Computed values

We ran rev-vdW-DF2 on EtCOOH adsorbed on bare NiAl(110) (undissociated, 1.08 molecules/nm²) and found that its shortest bond from adsorbate O to surface Al is 1.94 Å.